Simulation summary

The removal of one surface atom as HfF4(g) on F-substituted a-HfO2 (initially bare, 7.5 O nm⁻² replaced, 2 F for each) (1.20 nm^2 surface supercell) was studied in HSE06//r2SCAN+rVV10 (remark: not checked against measurements; a rebuilt layer, which a real surface needn't reach; an upper bound; one patch of a glass that a learned potential made; the slab may be too thin), where its energy of removal at the most favourable site found, using surface ligands where any are needed equals 2.28 eV.
The removal of one surface atom as SiH2(g) on Si(110) with a full top-site H termination (one H per top Si atom) after adsorbing 1.6 H per nm² (1.25 nm^2 surface supercell) was studied in HSE06//r2SCAN+rVV10 (remark: not checked against measurements; a rebuilt layer, which a real surface needn't reach; an upper bound), where its energy of removal at the most favourable site found, using surface ligands where any are needed equals 3.47 eV.
Within rev-vdW-DF2//r2SCAN+rVV10, the removal of one surface atom as Pt(g) on bare Pt(111) following bromine adsorption, 3.7 × 10¹⁴ cm⁻² Br added (0.80 nm^2 surface supercell) (remark: not checked against measurements; an upper bound) is found to have an energy of removal at the most favourable site found, using surface ligands where any are needed of 6.20 eV.
Within r2SCAN+rVV10, the removal of one surface atom as Ir(g) on bare Ir(111) following chlorine adsorption, 5.2 × 10¹⁴ cm⁻² Cl added (0.76 nm^2 surface supercell) (remark: not checked against measurements; an upper bound) is found to have an energy of removal at the most favourable site found, using surface ligands where any are needed of 8.13 eV.
The removal of one surface atom as SiF4(g) on β-Si3N4(0001) precovered with 6.0 F/nm² and 6.0 NH/nm², with 2.7 N/nm² each then replaced by 3 F (1.50 nm^2 surface supercell) was studied in rev-vdW-DF2//r2SCAN+rVV10 (remark: not checked against measurements; a rebuilt layer, which a real surface needn't reach; an upper bound; this coverage is unstable against its neighbours, or a lower structure was missed), where its energy of removal at the most favourable site found, using surface ligands where any are needed equals 2.40 eV.
The removal of one surface atom as ZrCl4(g) on initially bare monoclinic ZrO2(-111), after adsorbing 10.5 HCl per nm² (1.33 nm² cell) was studied in RPBE//r2SCAN+rVV10 (remark: not checked against measurements; a rebuilt layer, which a real surface needn't reach; an upper bound), where its energy of removal at the most favourable site found, using surface ligands where any are needed equals -0.23 eV.
Within r2SCAN+rVV10, the removal of one surface atom as SiO(g) on Si0.5Ge0.5(100)-(2×1), with one Cl on each dimer atom, after adsorbing 13.1 O per nm² (1.23 nm² cell) (remark: not checked against measurements; a rebuilt layer, which a real surface needn't reach; an upper bound; one random arrangement of the alloy) is found to have an energy of removal at the most favourable site found, using surface ligands where any are needed of 5.05 eV.
The removal of one surface atom as InF3(g) on restructured amorphous InGaZnO4 bearing OH groups, of which 3.4 per nm² have been replaced with fluorine (1.16 nm^2 surface supercell) was studied in r2SCAN+rVV10 (remark: not checked against measurements; an upper bound; one patch of a glass that a learned potential made), where its energy of removal at the most favourable site found, using surface ligands where any are needed equals 6.29 eV.
Within RPBE//r2SCAN+rVV10, the removal of one surface atom as GeF2(g) on initially bare Ge(100), with buckled dimers (p(2×2)), after adsorbing 12.5 F per nm² (1.28 nm² cell) (remark: not checked against measurements; a rebuilt layer, which a real surface needn't reach; an upper bound) is found to have an energy of removal at the most favourable site found, using surface ligands where any are needed of -0.02 eV.
Within RPBE//r2SCAN+rVV10, the removal of one surface atom as Al(g) on bare Al(111) following nitrogen adsorption, 7.3 × 10¹⁴ cm⁻² N added (0.83 nm^2 surface supercell) (remark: not checked against measurements; a rebuilt layer, which a real surface needn't reach; an upper bound) is found to have an energy of removal at the most favourable site found, using surface ligands where any are needed of 3.38 eV.
The removal of one surface atom as MoOF4(g) on (110) face of Mo carrying half a monolayer of O adatoms in threefold hollows with 2×1 periodicity, following adsorptive uptake of 3.6 F per nm² (1.12 nm^2 surface supercell) was studied in rev-vdW-DF2//r2SCAN+rVV10 (remark: not checked against measurements; an upper bound), where its energy of removal at the most favourable site found, using surface ligands where any are needed equals 6.58 eV.
Within r2SCAN+rVV10, the removal of one surface atom as SiF4(g) on restructured amorphous SiO2 surface bearing OH groups following uptake of 2.8 HF per nm² (1.45 nm^2 surface supercell) (remark: not checked against measurements; a rebuilt layer, which a real surface needn't reach; an upper bound; one patch of a glass that a learned potential made) is found to have an energy of removal at the most favourable site found, using surface ligands where any are needed of 10.78 eV.
The removal of one surface atom as PCl3(g) on bare InP(110) following chlorine adsorption, 2.7 × 10¹⁴ cm⁻² Cl added (1.47 nm^2 surface supercell) was studied in RPBE//r2SCAN+rVV10 (remark: not checked against measurements; a rebuilt layer, which a real surface needn't reach; an upper bound), where its energy of removal at the most favourable site found, using surface ligands where any are needed equals 2.97 eV.
Within HSE06//r2SCAN+rVV10, the removal of one surface atom as H2O(g) on surface of amorphous Al2O3, initially clean, with HF adsorbed at an areal density of 7.2 nm⁻² (1.11 nm^2 surface supercell) (remark: not checked against measurements; a rebuilt layer, which a real surface needn't reach; an upper bound; one patch of a glass that a learned potential made) is found to have an energy of removal at the most favourable site found, using surface ligands where any are needed of 1.73 eV.
Within r2SCAN+rVV10, the removal of one surface atom as InF3(g) on initially bare C-type (bixbyite) In2O3(111) after 2-for-1 substitution of F for O at 10.1 O sites per square nanometer (1.78 nm^2 surface supercell) (remark: not checked against measurements; a rebuilt layer, which a real surface needn't reach; an upper bound) is found to have an energy of removal at the most favourable site found, using surface ligands where any are needed of 4.16 eV.
Within r2SCAN+rVV10, the removal of one surface atom as SiF(g) on (0001)-oriented 4H-SiC bearing a single OH on every first-layer Si, following ligand exchange of OH for F at an areal density of 12.2 × 10¹⁴ cm⁻² (0.98 nm^2 surface supercell) (remark: not checked against measurements; a rebuilt layer, which a real surface needn't reach; an upper bound; on the hexagonally stacked one of this polytype's two terraces; the starting surface has a lower form) is found to have an energy of removal at the most favourable site found, using surface ligands where any are needed of 9.62 eV.
Within r2SCAN+rVV10, the removal of one surface atom as Co(g) on initially bare CoSi2(111), ending in a Si-Co-Si trilayer, after adsorbing 3.6 H per nm² (1.10 nm^2 surface supercell) (remark: not checked against measurements; an upper bound) is found to have an energy of removal at the most favourable site found, using surface ligands where any are needed of 6.61 eV.
The removal of one surface atom as CuBr2(g) on bare Cu(110) following bromine adsorption, 8.4 × 10¹⁴ cm⁻² Br added (0.72 nm^2 surface supercell) was studied in RPBE//r2SCAN+rVV10 (remark: not checked against measurements; an upper bound), where its energy of removal at the most favourable site found, using surface ligands where any are needed equals 0.74 eV.
Within rev-vdW-DF2//r2SCAN+rVV10, the removal of one surface atom as AlF3(g) on AlN(0001) (initially 0.75 ML NH2 + 0.25 ML NH3 filling the Al top sites) with 6.0 F atoms per nm² in place of NH2 (1.00 nm^2 surface supercell) (remark: not checked against measurements; an upper bound; the polar slab has an unscreened field) is found to have an energy of removal at the most favourable site found, using surface ligands where any are needed of 7.95 eV.
Within rev-vdW-DF2//r2SCAN+rVV10, the removal of one surface atom as YCl3(g) on initially bare bixbyite Y2O3(111), after adsorbing 9.3 HCl per nm² (1.94 nm² cell) (remark: not checked against measurements; a rebuilt layer, which a real surface needn't reach; an upper bound) is found to have an energy of removal at the most favourable site found, using surface ligands where any are needed of 2.56 eV.
Within rev-vdW-DF2//r2SCAN+rVV10, the removal of one surface atom as W(g) on bare W(110) following oxygen adsorption, 1.2 × 10¹⁴ cm⁻² O added (0.85 nm^2 surface supercell) (remark: not checked against measurements; an upper bound) is found to have an energy of removal at the most favourable site found, using surface ligands where any are needed of 9.94 eV.
The removal of one surface atom as NO(g) on bare TiN(100) following oxygen adsorption, 2.8 × 10¹⁴ cm⁻² O added (0.71 nm^2 surface supercell) was studied in r2SCAN+rVV10 (remark: not checked against measurements; a rebuilt layer, which a real surface needn't reach; an upper bound), where its energy of removal at the most favourable site found, using surface ligands where any are needed equals 7.28 eV.
Within rev-vdW-DF2//r2SCAN+rVV10, the removal of one surface atom as SiCl4(g) on initially clean NiSi(010) (Pnma setting, b the shortest axis) after adsorption of 14.2 Cl/nm² (1.13 nm^2 surface supercell) (remark: not checked against measurements; a rebuilt layer, which a real surface needn't reach; an upper bound; the starting surface has a lower form) is found to have an energy of removal at the most favourable site found, using surface ligands where any are needed of 0.58 eV.
Within r2SCAN+rVV10, the removal of one surface atom as AlO(g) on bare RuAl(110) following oxygen adsorption, 1.0 × 10¹⁴ cm⁻² O added (1.00 nm^2 surface supercell) (remark: not checked against measurements; an upper bound; r2SCAN+rVV10's magnetism here may be an artefact) is found to have an energy of removal at the most favourable site found, using surface ligands where any are needed of 7.47 eV.
Within HSE06//r2SCAN+rVV10, the removal of one surface atom as CO2(g) on O adsorbed on clean diamond C(100)-2×1 with unbuckled dimers, 7.9 atoms/nm² (1.01 nm^2 surface supercell) (remark: not checked against measurements; a rebuilt layer, which a real surface needn't reach; an upper bound; r2SCAN+rVV10's magnetism here may be an artefact) is found to have an energy of removal at the most favourable site found, using surface ligands where any are needed of 2.96 eV.